Calculated properties

compound & space group & case & method & remark & result \\
\hline
KCl(110) on a Na$_{3}$AgO$_{2}$(110) substrate & - & - & r²SCAN+rVV10 & - & W$_{sep}$ 0.664 J m⁻²; closest atomic contact across the interface 2.43 Å; interface dipole 0.0911 eV \\
F-43m AlP(110) on I-42d ZnGeAs2(110) & - & - & r²SCAN+rVV10 & - & W$_{sep}$ 1.91 J m⁻²; closest atomic contact across the interface 2.34 Å; interface dipole -0.0607 eV \\
BaTe(100)/Ba$_{3}$SiO$_{5}$(001) interface & - & - & r²SCAN+rVV10 with HSE06 band edges & - & valence band discontinuity ΔE$_{v}$ (positive if higher in the film) 0.446 eV; conduction band discontinuity ΔE$_{c}$ (positive if higher in the film) -2.45 eV \\
BaHCl(001)/LaOF(001) interface & - & - & r²SCAN+rVV10 with HSE06 band edges & - & valence band discontinuity ΔE$_{v}$ (positive if higher in the film) 0.637 eV; conduction band discontinuity ΔE$_{c}$ (positive if higher in the film) -1.32 eV \\
Cmcm NiB(010) on Cmc21 Si2N2O(010) & - & - & r²SCAN+rVV10 & this method failed a lab check: work of separation & W$_{sep}$ 1.66 J m⁻² \\
hexagonal Nb$_{2}$BS & P6$_{3}$/mmc & - & DFT (r2SCAN) & - & bulk modulus K 191 GPa \\
BaTe(100)/Ba$_{3}$As$_{14}$(001) interface & - & - & r²SCAN+rVV10 with HSE06 band edges & - & valence band discontinuity ΔE$_{v}$ (positive if higher in the film) 1.24 eV; conduction band discontinuity ΔE$_{c}$ (positive if higher in the film) 1.52 eV \\
Na$_{2}$O(110) on a CdTe(110) substrate & - & - & r²SCAN+rVV10 & - & W$_{sep}$ 0.640 J m⁻²; closest atomic contact across the interface 2.18 Å; interface dipole -1.83 eV \\
AuSn(10$\bar{1}$1) on a BeO(10$\bar{1}$0) substrate & - & - & r²SCAN+rVV10 & this method failed a lab check: work of separation & W$_{sep}$ 0.547 J m⁻² \\
P-3m1 ZrS2(0001) on Cmcm InVO4(010) & - & - & r²SCAN+rVV10 with HSE06 band edges & - & valence band discontinuity ΔE$_{v}$ (positive if higher in the film) 2.86 eV; conduction band discontinuity ΔE$_{c}$ (positive if higher in the film) -0.114 eV \\
P63/m Si3N4(10-10) on R-3m Sb2Te3(0001) & - & - & r²SCAN+rVV10 & - & W$_{sep}$ 0.758 J m⁻²; closest atomic contact across the interface 2.08 Å; interface dipole 1.66 eV \\
ZrNi2Be3 & Cmmm & (021) surface, no spin & DFT (r2SCAN) & - & surface energy per unit area 2.44 J m⁻² \\
Pt(111) on a Nb(110) substrate & - & - & r²SCAN+rVV10 & - & W$_{sep}$ 5.57 J m⁻²; closest atomic contact across the interface 2.52 Å; junction contact potential 0.999 eV \\
rhombohedral SnInRh$_{3}$ & R$\bar{3}$m & (01$\bar{1}$2) surface & DFT (r2SCAN) & - & surface energy per unit area 1.25 J m⁻² \\
InAsP (P content 25%)/InAlAs (In content 37.5%) heterojunction, (001) orientation, at the in-plane lattice constant of InAs$_{0.625}$P$_{0.375}$ & - & - & HSE06 with spin–orbit coupling & - & conduction band discontinuity ΔE$_{c}$ (positive if higher in the second layer) 0.698 eV; valence band discontinuity ΔE$_{v}$ (positive if higher in the first layer) 0.0978 eV; computed bandgap of the first layer 0.547 eV; computed bandgap of the second layer 1.34 eV \\
Ta4CN & P312 & - & r²SCAN+rVV10 & - & density ρ 15.47 g/cm3; energy relative to competing phases 5 meV atom⁻¹; cohesive energy of the solid 8.55 eV atom⁻¹; DOS(E$_{F}$) 0.29 per eV per atom \\
MoSTe on GaS & - & - & r²SCAN+rVV10 & - & adhesion energy 14.8 meV/Å^2; interlayer separation 3.72 Å; interface dipole 0.000254 eV \\
V$_{2}$AlC(10$\bar{1}$0) on a NdTe(100) substrate & - & - & r²SCAN+rVV10 & - & W$_{sep}$ 1.35 J m⁻²; closest atomic contact across the interface 2.52 Å; junction contact potential 1.18 eV \\
Bi$_{2}$O$_{2}$S(021) on a MgTe(10$\bar{1}$0) substrate & - & - & r²SCAN+rVV10 & - & W$_{sep}$ 0.613 J m⁻²; closest atomic contact across the interface 1.94 Å; interface dipole -1.02 eV \\
I4/mmm XeF2(101) on P-4m2 Ga2AsP(100) [zincblende (110)] & - & - & r²SCAN+rVV10 & - & W$_{sep}$ 2.30 J m⁻²; closest atomic contact across the interface 1.58 Å; interface dipole 0.596 eV \\
NdAlO$_{3}$(10$\bar{1}$4) on a trigonal SiO$_{2}$(10$\bar{1}$0) substrate & - & - & r²SCAN+rVV10 & - & closest atomic contact across the interface 1.59 Å \\
rhombohedral LaAlO$_{3}$(10$\bar{1}$4) on a Gd$_{2}$O$_{3}$(110) substrate & - & - & r²SCAN+rVV10 & - & W$_{sep}$ 1.57 J m⁻²; closest atomic contact across the interface 2.22 Å; interface dipole 1.99 eV \\
rhombohedral GeTe(11$\bar{2}$0)/MgTe$_{2}$(100) interface & - & - & r²SCAN+rVV10 with HSE06 band edges & - & valence band discontinuity ΔE$_{v}$ (positive if higher in the film) 0.699 eV; conduction band discontinuity ΔE$_{c}$ (positive if higher in the film) -0.338 eV \\
NaCl(100)/Bi$_{2}$Al$_{4}$O$_{9}$(001) interface & - & - & r²SCAN+rVV10 with HSE06 band edges & - & valence band discontinuity ΔE$_{v}$ (positive if higher in the film) -1.43 eV; conduction band discontinuity ΔE$_{c}$ (positive if higher in the film) 1.40 eV \\